Task: estimate the ωB97M-V//ωB97X-D3(BJ) result for gaseous BF (name: boron monofluoride).
Answer: cation relaxation energy (E_relaxed − E_neutral geometry) -0.10 eV

Q: What does ωB97M-V//ωB97X-D3(BJ) give for gaseous As(SH)3 (name: tris(sulfanyl)arsine)?
A: The cation relaxation energy (E_relaxed − E_neutral geometry) is -0.25 eV.

Task: estimate the ωB97M-V//ωB97X-D3(BJ) result for gaseous Ru(chd)(CO)3 (name: tricarbonyl(1,3-cyclohexadiene)ruthenium).
Answer: cation relaxation energy (E_relaxed − E_neutral geometry) -0.72 eV

Task: estimate the ωB97M-V//ωB97X-D3(BJ) result for gaseous CH2F2 (name: difluoromethane).
Answer: cation relaxation energy (E_relaxed − E_neutral geometry) -0.56 eV

Task: estimate the ωB97M-V//ωB97X-D3(BJ) result for gaseous SiHBr2I (name: dibromoiodosilane).
Answer: cation relaxation energy (E_relaxed − E_neutral geometry) -0.39 eV

Q: What does ωB97M-V//ωB97X-D3(BJ) give for gaseous Zn(nBu) (name: butylzinc)?
A: The cation relaxation energy (E_relaxed − E_neutral geometry) is -0.19 eV and the anion relaxation energy (E_relaxed − E_neutral geometry) is -0.04 eV.

Task: estimate the ωB97M-V//ωB97X-D3(BJ) result for gaseous ZrF4(AsH3) (name: (arsine)tetrafluorozirconium).
Answer: adiabatic minus vertical energy of the cation (relaxed cation is a loose complex of fragments) -1.83 eV

Q: What does ωB97M-V//ωB97X-D3(BJ) give for gaseous HfF4(NMe3) (name: tetrafluoro(trimethylamine)hafnium)?
A: The adiabatic minus vertical energy of the cation (relaxed cation is a loose complex of fragments) is -1.96 eV.

Q: What does ωB97M-V//ωB97X-D3(BJ) give for gaseous PHBr (name: bromohydridophosphorus)?
A: The cation relaxation energy (E_relaxed − E_neutral geometry) is -0.14 eV and the anion relaxation energy (E_relaxed − E_neutral geometry) is -0.13 eV.

Task: estimate the ωB97M-V//ωB97X-D3(BJ) result for gaseous ZrF3Cl (name: chlorotrifluorozirconium).
Answer: cation relaxation energy (E_relaxed − E_neutral geometry) -0.68 eV

Task: estimate the ωB97M-V//ωB97X-D3(BJ) result for gaseous TiF2 (name: titanium difluoride).
Answer: cation relaxation energy (E_relaxed − E_neutral geometry) -0.23 eV and anion relaxation energy (E_relaxed − E_neutral geometry) -0.07 eV

Q: What does ωB97M-V//ωB97X-D3(BJ) give for gaseous MnOF2 (name: difluorooxomanganese) (remark: spin-contaminated)?
A: The cation relaxation energy (E_relaxed − E_neutral geometry) is -0.20 eV.

Q: What does ωB97M-V//ωB97X-D3(BJ) give for gaseous WF(NH2) (name: amidofluorotungsten) (remark: a ground state's spin is unsure)?
A: The cation relaxation energy (E_relaxed − E_neutral geometry) is -0.17 eV and the anion relaxation energy (E_relaxed − E_neutral geometry) is -0.64 eV.

Task: estimate the ωB97M-V//ωB97X-D3(BJ) result for gaseous CF3CH2CH3 (name: 1,1,1-trifluoropropane).
Answer: cation relaxation energy (E_relaxed − E_neutral geometry) -1.23 eV

Task: estimate the ωB97M-V//ωB97X-D3(BJ) result for gaseous W(CO)5(N2) (name: pentacarbonyl(dinitrogen)tungsten).
Answer: cation relaxation energy (E_relaxed − E_neutral geometry) -0.21 eV and energy change of the anion on relaxation from the neutral geometry (anion consists of weakly bound fragments) -0.70 eV

Task: estimate the ωB97M-V//ωB97X-D3(BJ) result for gaseous WF2Cl4 (name: tetrachlorodifluorotungsten).
Answer: cation relaxation energy (E_relaxed − E_neutral geometry) -1.08 eV and anion relaxation energy (E_relaxed − E_neutral geometry) -0.24 eV